Simulation summary

Calculations on NbPd2Pt (I4/mmm) with PET-MAD-S 1.6 (machine-learned potential) yield a highest zone-centre vibration of the computed cell of 211.6 cm⁻¹ and an energy of mixing from NbPd3 and NbPt3 in the I4/mmm structure of -6.223 meV/atom.
With PBEsol, we obtain for trigonal MgCa2O3 (P-3m1, no. 164) a highest zone-centre vibration of the computed cell of 555.4 cm⁻¹.
Calculations on monoclinic ordered K0.5Na0.5InIBr (P2/m, no. 10) with HSE06 yield a highest zone-centre vibration of the computed cell of 139.8 cm⁻¹.
With PET-OMat-S (machine-learned potential), we obtain for orthorhombic Ni2YSiAs (Fmm2, no. 42) a highest zone-centre vibration of the computed cell of 360.2 cm⁻¹.